Simulation summary

crystal & case & functional & remark & result \\
\hline
bare (0001) face of cobalt & reaction [C5H14NSi]* + HfCl4 → Cl* + [C5H14NSi]HfCl3* at a full inhibitor layer of (dimethylamino)trimethylsilane (bound by SiMe3(NMe2) → SiC5H14N* + ½ H2; 2.0 per nm²), 10 Pa gas pressure, 1.47 nm² cell & transition-state theory on rev-vdW-DF2//r²SCAN+rVV10 & not checked against measurements; from a constrained structure, not a true saddle; the rate leaves out the wait in a deeper state, so may be far too fast; the top may be a constrained point on the way into the layer; with estimated vibrations & log10 of the net rate per site in s⁻¹, ignoring competing reactions (150 °C) 3.4; log10 of the net rate per site in s⁻¹, ignoring competing reactions (250 °C) 2.7; log10 of the net rate per site in s⁻¹, ignoring competing reactions (350 °C) 0.8 \\
amorphous HfO$_{2}$ surface with an OH density of 6.7 nm⁻² & reaction O-H* + Hf(MeCp)2Me(OMe) → O-Hf(MeCp)2(OMe)* + CH4 (Hf(MeCp)2Me(OMe) = methoxo(methyl)bis(methylcyclopentadienyl)hafnium) at a full inhibitor layer of acetylacetone (enol) (bound by Hacac + OH* → C5H7O2* + H2O; 3.3 per nm²), less one molecule per cell,, 10 Pa gas pressure, 1.19 nm² cell & transition-state theory on rev-vdW-DF2//r²SCAN+rVV10 & not checked against measurements; an unconfirmed saddle; one patch of a glass that a learned potential made; the separated products may be too high; with estimated vibrations & log10 of the net rate per site in s⁻¹, ignoring competing reactions (150 °C) -19.0; log10 of the net rate per site in s⁻¹, ignoring competing reactions (250 °C) -16.3; log10 of the net rate per site in s⁻¹, ignoring competing reactions (350 °C) -14.4 \\
amorphous Al$_{2}$O$_{3}$ surface with an OH density of 7.2 nm⁻² & reaction O-H* + SiH3Me → O-SiH2Me* + H2 (SiH3Me = methylsilane), 10 Pa gas pressure, 1.11 nm² cell & transition-state theory on HSE06-D3(BJ)//r²SCAN+rVV10 & r2SCAN+rVV10 missed its lab check on sticking probabilities; a higher saddle may lie on the way; includes a surface proton's move; one patch of a glass that a learned potential made; other bonds change too; the slab has a lower form & log10 of the net rate per site in s⁻¹, ignoring competing reactions (150 °C) -2.5; log10 of the net rate per site in s⁻¹, ignoring competing reactions (250 °C) -2.2; log10 of the net rate per site in s⁻¹, ignoring competing reactions (350 °C) -2.0; log10 of the net rate per site in s⁻¹, ignoring competing reactions (450 °C) -1.8 \\
amorphous Si3N4 with 4.3 NH2 and 4.3 NH per nm² & reaction Ru(tmm)(CO)3 → Ru(tmm)(CO)2* + CO (Ru(tmm)(CO)3 = tricarbonyl(trimethylenemethane)ruthenium) at a full inhibitor layer of acetic acid (bound by AcOH + NH2* → C2H3O2* + NH3; 4.3 per nm²), 1.16 nm² cell, gas at 10 Pa & transition-state theory on ωB97M-V//r²SCAN+rVV10 & not checked against measurements; a spectator ligand has slipped on or left its metal; from a constrained structure, not a true saddle; its edge-sharing tetrahedra may be unusually reactive; one patch of a glass that a learned potential made; the constraint may raise the top; the slab has a lower form; the true top may be higher; with estimated vibrations & log10 of the net rate per site in s⁻¹, ignoring competing reactions (150 °C) -17.8; log10 of the net rate per site in s⁻¹, ignoring competing reactions (250 °C) -14.5; log10 of the net rate per site in s⁻¹, ignoring competing reactions (350 °C) -12.2 \\